TaCsS<sub>3</sub> (P6<sub>3</sub>/mmc) by HSEsol → calculated bandgap energy 0.00 eV
ReK<sub>3</sub>H<sub>6</sub> (Fm-3m) by r²SCAN → calculated bandgap energy 0.52 eV
LaCsS<sub>2</sub> (R-3m) by r2SCAN+rVV10 → formation enthalpy -2.19 eV/atom
KInO2 (R-3m) by PBE → net magnetization 0.00 μB/atom